Computed values

Task: estimate the LC-ωPBE-D3(BJ)/SMD//B3LYP-D4 with no outer waters result for the aqueous complexation of [Pt(H₂O)₄]²⁺ by C₂H₇NO yielding [Pt(C₂H₇NO)(H₂O)₂]²⁺ + 2 H₂O (ligand, in any protonation state: ethanolamine) (remark: the same calculation in ωB97M-V/SMD missed its lab check; the method's mean absolute error on like measurements is 8.8 log units).
Answer: common logarithm of the equilibrium binding constant at 25 °C 19.9

Task: estimate the PBE0-D3(BJ)/SMD//B3LYP-D4 with 12 explicit outer waters result for [Ga(H₂O)₆]³⁺ + CN⁻ ⇌ [Ga(CN)(H₂O)₅]²⁺ + H₂O in water (ligand, in any protonation state: cyanide) (remark: the same calculation in ωB97M-V/SMD missed its lab check; the method's mean absolute error on like measurements is 2.2 log units).
Answer: common logarithm of the equilibrium binding constant at 25 °C 8.0

Task: estimate the r2SCAN-D4/SMD//B3LYP-D4 with no outer waters result for the aqueous equilibrium [Ni(H2O)6]²⁺ + C2H4NO2⁻ ⇌ [Ni(C2H4NO2)(H2O)4]⁺ + 2 H2O (ligand, in any protonation state: glycinate) (remark: the same calculation in ωB97M-V/SMD missed its lab check; the method's mean absolute error on like measurements is 8.8 log units).
Answer: common logarithm of the equilibrium binding constant at 25 °C 15.8

Q: What does ωB97M-V/SMD//B3LYP-D4 with no outer waters give for the reaction [Zn(H₂O)₆]²⁺ + CN⁻ ⇌ [Zn(CN)(H₂O)₅]⁺ + H₂O in aqueous solution (ligand, in any protonation state: cyanide) (remark: this method missed its lab check; the method's mean absolute error on like measurements is 8.1 log units)?
A: The common logarithm of the equilibrium binding constant at 25 °C is 10.2 and the Δ_rG° at 25 °C is -58.0 kJ/mol.

Task: estimate the ωB97M-V/C-PCM//B3LYP-D4 with no outer waters result for the aqueous equilibrium [Co(H2O)6]²⁺ + CH5N ⇌ [Co(CH5N)(H2O)5]²⁺ + H2O (ligand, in any protonation state: methylamine) (remark: the same calculation in ωB97M-V/SMD missed its lab check).
Answer: common logarithm of the equilibrium binding constant at 25 °C 4.7

Q: What does r2SCAN-D4/SMD//B3LYP-D4 with no outer waters give for the aqueous equilibrium [Cu(CN)2(H2O)2]⁻ + CN⁻ ⇌ [Cu(CN)3]²⁻ + 2 H2O (ligand, in any protonation state: cyanide) (remark: the same calculation in ωB97M-V/SMD missed its lab check; the method's mean absolute error on like measurements is 8.8 log units)?
A: The common logarithm of the equilibrium binding constant at 25 °C is 10.6.

Task: estimate the ωB97M-V/SMD//B3LYP-D4 with no outer waters result for [Fe(NH₃)₅(H₂O)]³⁺ + NH₃ ⇌ [Fe(NH₃)₆]³⁺ + H₂O in water (remark: this method missed its lab check; the method's mean absolute error on like measurements is 8.1 log units).
Answer: common logarithm of the equilibrium binding constant at 25 °C 6.3 and Δ_rG° at 25 °C -36.1 kJ/mol

Q: What does r2SCAN-D4/SMD//B3LYP-D4 with 12 explicit outer waters give for [Zn(H₂O)₆]²⁺ + C₄H₄O₆²⁻ = [Zn(C₄H₄O₆)(H₂O)₅] + H₂O (aqueous) (ligand, in any protonation state: L-tartrate) (remark: the same calculation in ωB97M-V/SMD missed its lab check; the method's mean absolute error on like measurements is 1.9 log units)?
A: The common logarithm of the equilibrium binding constant at 25 °C is 6.6.

Q: What does DLPNO-CCSD(T)/CBS//B3LYP-D4 plus ωB97M-V/SMD solvation with no outer waters give for the reaction [Cd(H₂O)₇]²⁺ + C₂H₃O₂⁻ ⇌ [Cd(C₂H₃O₂)(H₂O)₆]⁺ + H₂O in aqueous solution (ligand, in any protonation state: acetate) (remark: the same calculation in ωB97M-V/SMD missed its lab check; the method's mean absolute error on like measurements is 9.5 log units)?
A: The common logarithm of the equilibrium binding constant at 25 °C is 4.8.

Q: What does LC-ωPBE-D3(BJ)/SMD//B3LYP-D4 with no outer waters give for the aqueous equilibrium [Ru(H2O)6]²⁺ + C5H7O2⁻ ⇌ [Ru(C5H7O2)(H2O)4]⁺ + 2 H2O (ligand, in any protonation state: acetylacetonate) (remark: the same calculation in ωB97M-V/SMD missed its lab check; the method's mean absolute error on like measurements is 8.8 log units; a structure keeps a stray imaginary mode)?
A: The common logarithm of the equilibrium binding constant at 25 °C is 19.4.

Task: estimate the ωB97M-V/SMD//B3LYP-D4 with 12 explicit outer waters plus a DLPNO-CCSD(T) correction found without them result for the reaction [In(H₂O)₆]³⁺ + C₄H₁₃N₃ ⇌ [In(C₄H₁₃N₃)(H₂O)₃]³⁺ + 3 H₂O in aqueous solution (ligand, in any protonation state: diethylenetriamine) (remark: the same calculation in ωB97M-V/SMD missed its lab check; the method's mean absolute error on like measurements is 2.3 log units).
Answer: common logarithm of the equilibrium binding constant at 25 °C 17.0

Task: estimate the PBE0-D3(BJ)/SMD//B3LYP-D4 with 12 explicit outer waters result for [Ni(H₂O)₆]^2+ + NH₂OH <=> [Ni(NH₂OH)(H₂O)₅]^2+ + H₂O (aqueous) (ligand, in any protonation state: hydroxylamine) (remark: the same calculation in ωB97M-V/SMD missed its lab check; the method's mean absolute error on like measurements is 2.2 log units).
Answer: common logarithm of the equilibrium binding constant at 25 °C 3.9

Task: estimate the r2SCAN-D4/SMD//B3LYP-D4 with 12 explicit outer waters result for the complexation equilibrium [VCl(H₂O)₅]²⁺ + Cl⁻ ⇌ [VCl₂(H₂O)₄]⁺ + H₂O in water (remark: the same calculation in ωB97M-V/SMD missed its lab check; the method's mean absolute error on like measurements is 1.9 log units).
Answer: common logarithm of the equilibrium binding constant at 25 °C -1.5

Q: What does PBE0-D3(BJ)/SMD//B3LYP-D4 with no outer waters give for the aqueous equilibrium [In(H2O)6]³⁺ + C2H4O7P2⁴⁻ ⇌ [In(C2H5O7P2)(OH)(H2O)3]⁻ + 2 H2O (ligand, in any protonation state: 1-hydroxyethane-1,1-diphosphonate) (remark: the same calculation in ωB97M-V/SMD missed its lab check; the method's mean absolute error on like measurements is 8.8 log units)?
A: The common logarithm of the equilibrium binding constant at 25 °C is 49.7.

Task: estimate the PBE0-D3(BJ)/SMD//B3LYP-D4 with no outer waters result for [Ga(H₂O)₆]³⁺ + H₂NSO₃⁻ ⇌ [Ga(H₂NSO₃)(H₂O)₅]²⁺ + H₂O in water (ligand, in any protonation state: sulfamate) (remark: the same calculation in ωB97M-V/SMD missed its lab check; the method's mean absolute error on like measurements is 8.8 log units).
Answer: common logarithm of the equilibrium binding constant at 25 °C 5.1

Task: estimate the ωB97M-V/SMD//B3LYP-D4 with no outer waters result for [Co(NH₂OH)(H₂O)₅]^2+ + NH₂OH <=> [Co(NH₂OH)₂(H₂O)₄]^2+ + H₂O (aqueous) (ligand, in any protonation state: hydroxylamine) (remark: this method missed its lab check; the method's mean absolute error on like measurements is 8.1 log units).
Answer: common logarithm of the equilibrium binding constant at 25 °C 3.2 and Δ_rG° at 25 °C -18.5 kJ/mol

Task: estimate the r2SCAN-D4/SMD//B3LYP-D4 with no outer waters result for [VO(H₂O)₅]^2+ + NH₃ <=> [VO(NH₃)(H₂O)₄]^2+ + H₂O (aqueous) (remark: the same calculation in ωB97M-V/SMD missed its lab check; the method's mean absolute error on like measurements is 8.8 log units).
Answer: common logarithm of the equilibrium binding constant at 25 °C 6.7

Task: estimate the ωB97M-V/SMD//B3LYP-D4 with 12 explicit outer waters result for the aqueous equilibrium [Ru(H2O)6]³⁺ + C6H4N3⁻ ⇌ [Ru(C6H5N3)(OH)(H2O)4]²⁺ + H2O (ligand, in any protonation state: benzotriazole) (remark: this method missed its lab check; the method's mean absolute error on like measurements is 1.8 log units).
Answer: common logarithm of the equilibrium binding constant at 25 °C 14.3 and Δ_rG° at 25 °C -81.5 kJ/mol

Task: estimate the ωB97M-V/SMD//B3LYP-D4 with 12 explicit outer waters result for [In(H₂O)₆]³⁺ + C₂H₄N₄ ⇌ [In(C₂H₄N₄)(H₂O)₅]³⁺ + H₂O in water (ligand, in any protonation state: 3-amino-1,2,4-triazole) (remark: this method missed its lab check; the method's mean absolute error on like measurements is 1.8 log units).
Answer: common logarithm of the equilibrium binding constant at 25 °C 3.9 and Δ_rG° at 25 °C -22.2 kJ/mol

Q: What does r2SCAN-D4/SMD//B3LYP-D4 with 12 explicit outer waters give for the aqueous equilibrium [Ce(H2O)9]⁴⁺ + Cl⁻ ⇌ [CeCl(H2O)7]³⁺ + 2 H2O (remark: the same calculation in ωB97M-V/SMD missed its lab check; the method's mean absolute error on like measurements is 1.9 log units)?
A: The common logarithm of the equilibrium binding constant at 25 °C is 0.9.

Q: What does LC-ωPBE-D3(BJ)/SMD//B3LYP-D4 with no outer waters give for the aqueous equilibrium [Au(H2O)2]⁺ + C2O4²⁻ ⇌ [Au(C2O4)(H2O)]⁻ + H2O (ligand, in any protonation state: oxalate) (remark: the same calculation in ωB97M-V/SMD missed its lab check; the method's mean absolute error on like measurements is 8.8 log units)?
A: The common logarithm of the equilibrium binding constant at 25 °C is 9.7.

Task: estimate the r2SCAN-D4/SMD//B3LYP-D4 with 12 explicit outer waters result for the binding of the C₆H₄NO₂⁻ anion to [Co(H₂O)₆]²⁺ yielding [Co(C₆H₄NO₂)(H₂O)₄]⁺ + 2 H₂O in water (ligand, in any protonation state: picolinate) (remark: the same calculation in ωB97M-V/SMD missed its lab check; the method's mean absolute error on like measurements is 1.9 log units).
Answer: common logarithm of the equilibrium binding constant at 25 °C 11.3

Task: estimate the PBE0-D3(BJ)/SMD//B3LYP-D4 with 12 explicit outer waters result for the binding of the C₂H₂N₃⁻ anion to [Hg(H₂O)₆]²⁺ yielding [Hg(C₂H₃N₃)(OH)(H₂O)₂]⁺ + 3 H₂O in water (ligand, in any protonation state: 1,2,4-triazole) (remark: the same calculation in ωB97M-V/SMD missed its lab check; the method's mean absolute error on like measurements is 2.2 log units).
Answer: common logarithm of the equilibrium binding constant at 25 °C 14.3

Q: What does PBE0-D3(BJ)/SMD//B3LYP-D4 with 12 explicit outer waters give for the aqueous equilibrium [Ga(H2O)6]³⁺ + C2H8N2 ⇌ [Ga(C2H8N2)(H2O)4]³⁺ + 2 H2O (ligand, in any protonation state: ethylenediamine) (remark: the same calculation in ωB97M-V/SMD missed its lab check; the method's mean absolute error on like measurements is 2.2 log units; a structure keeps a stray imaginary mode)?
A: The common logarithm of the equilibrium binding constant at 25 °C is 14.3.

Task: estimate the r2SCAN-D4/SMD//B3LYP-D4 with no outer waters result for the aqueous equilibrium [FeCl3(H2O)2]⁻ + Cl⁻ ⇌ [FeCl4]²⁻ + 2 H2O (remark: the same calculation in ωB97M-V/SMD missed its lab check; the method's mean absolute error on like measurements is 8.8 log units).
Answer: common logarithm of the equilibrium binding constant at 25 °C 5.9

Q: What does ωB97M-V/SMD//B3LYP-D4 with 12 explicit outer waters plus a DLPNO-CCSD(T) correction found without them give for the reaction [Zn(H₂O)₆]²⁺ + C₃H₂O₄²⁻ ⇌ [Zn(C₃H₂O₄)(H₂O)₄] + 2 H₂O in aqueous solution (ligand, in any protonation state: malonate) (remark: the same calculation in ωB97M-V/SMD missed its lab check; the method's mean absolute error on like measurements is 2.3 log units)?
A: The common logarithm of the equilibrium binding constant at 25 °C is 7.2.

Task: estimate the r2SCAN-D4/SMD//B3LYP-D4 with 12 explicit outer waters result for [Ga(H₂O)₆]³⁺ + C₃H₄N₂ ⇌ [Ga(C₃H₄N₂)(H₂O)₅]³⁺ + H₂O in water (ligand, in any protonation state: imidazole) (remark: the same calculation in ωB97M-V/SMD missed its lab check; the method's mean absolute error on like measurements is 1.9 log units).
Answer: common logarithm of the equilibrium binding constant at 25 °C 3.5

Task: estimate the ωB97M-V/SMD//B3LYP-D4 with no outer waters result for the aqueous-phase ligand substitution [ZrCl₂(H₂O)₆]²⁺ + Cl⁻ → [ZrCl₃(H₂O)₄]⁺ + 2 H₂O (remark: this method missed its lab check; the method's mean absolute error on like measurements is 8.1 log units).
Answer: common logarithm of the equilibrium binding constant at 25 °C 9.4 and Δ_rG° at 25 °C -53.7 kJ/mol

Task: estimate the ωB97M-V/C-PCM//B3LYP-D4 with no outer waters result for the binding of the C₅H₇O₂⁻ anion to [Fe(H₂O)₆]²⁺ yielding [Fe(C₅H₇O₂)(H₂O)₄]⁺ + 2 H₂O in water (ligand, in any protonation state: acetylacetonate) (remark: the same calculation in ωB97M-V/SMD missed its lab check).
Answer: common logarithm of the equilibrium binding constant at 25 °C 19.5

Q: What does ωB97M-V/SMD//B3LYP-D4 with no outer waters give for the aqueous equilibrium [TeF5]⁻ + F⁻ ⇌ [TeF6]²⁻ (remark: this method missed its lab check; the method's mean absolute error on like measurements is 8.1 log units)?
A: The common logarithm of the equilibrium binding constant at 25 °C is -5.1 and the Δ_rG° at 25 °C is 28.9 kJ/mol.

Q: What does ωB97M-V/SMD//B3LYP-D4 with 12 explicit outer waters give for the ligand-exchange equilibrium [Fe(H₂O)₆]³⁺ + C₅H₇O₂⁻ ⇄ [Fe(C₅H₇O₂)(H₂O)₄]²⁺ + 2 H₂O in aqueous medium (ligand, in any protonation state: acetylacetonate) (remark: this method missed its lab check; the method's mean absolute error on like measurements is 1.8 log units)?
A: The common logarithm of the equilibrium binding constant at 25 °C is 13.9 and the Δ_rG° at 25 °C is -79.1 kJ/mol.

Task: estimate the r2SCAN-D4/SMD//B3LYP-D4 with no outer waters result for the aqueous equilibrium [Ce(SO4)(H2O)7]⁺ + SO4²⁻ ⇌ [Ce(SO4)2(H2O)6]⁻ + H2O (ligand, in any protonation state: sulfate) (remark: the same calculation in ωB97M-V/SMD missed its lab check; the method's mean absolute error on like measurements is 8.8 log units; Ce's f orbital was held fixed, which can move it by several kJ/mol).
Answer: common logarithm of the equilibrium binding constant at 25 °C 10.4